Simulation summary

With OFR2, we obtain for GaHfIn2 in I-4m2 a computed band gap of 0.0 eV.
With PBE0, we obtain for CF5NS2 in P-1 (under 2 GPa) a computed smallest direct gap of 5.197 eV.
With r2SCAN, we obtain for BaGeSiZn2 in Imm2 a density of states within about 0.2 eV of the Fermi level of 0.235 states/eV per atom, a Drude plasma energy (mean over directions) of 3.749 eV and a resistivity times mean free path, ρλ (mean over directions) of 26.49 10⁻¹⁶ Ω m².
Calculations on CsMg4P3 in P4/mmm with LDA yield a mean electron effective mass of 0.32 electron masses.